At the rev-vdW-DF2 level, SiH2N(C(CH3)(NCH3))(CH3) adsorbed on Co/Si-terminated CoSi(100) shows an intra-adsorbate N–Si bond length of 1.97 Å and an intra-adsorbate Si–H bond length of 1.51 Å. According to rev-vdW-DF2, SiHN(C(CH3)(NCH(CH3)2))(CH(CH3)2)/CoSi2(110) (Co/Si-terminated) has an intra-adsorbate N–Si bond length of 1.72 Å and an intra-adsorbate Si–H bond length of 1.49 Å. According to rev-vdW-DF2, SiI2N(C(CH3)(NCH3))(CH3) adsorbed on Si-terminated MnP-type RhSi(011) (axes b < a < c) (remark: some starts fell apart, so it may be short-lived) has an intra-adsorbate N–Si bond length of 1.89 Å and a largest Si-I bond length inside the adsorbate of 2.90 Å. According to rev-vdW-DF2, SiH2N(C(CH3)(NCH3))(CH3)/Ru(10-11) (remark: some starts fell apart, so it may be short-lived) has an intra-adsorbate N–Si bond length of 1.84 Å and a largest Si-H bond length inside the adsorbate of 1.89 Å.